First-principles data

| compound | space group | theory | mean electron mass [m_e] |
|---|---|---|---|
| SrGaTaS5 | #15 | hybrid DFT (HSE06) | 0.24 |